DFT results

| crystal | case | functional | remark | harmonic frequency ω of the band's lowest-frequency mode [cm-1] | highest harmonic frequency in the band [cm-1] |
|---|---|---|---|---|---|
| amorphous SiO2 with 4.1 OH/nm² | band of the C-C stretch of CH3 bonded to C (mixed with the rock of CH3 bonded to C; the higher in wavenumber of 2 such; 2 modes per cell) at the reacting site after the step O-H* + SiMe3(NEt2) → O-SiMe2(NEt2)* + CH4, simulation cell of 1.5 nm² | r2SCAN+rVV10 | such values missed their lab check in r2SCAN+rVV10; one small patch, and a learned potential made the glass; the product may have lower forms | 1036 | 1069 |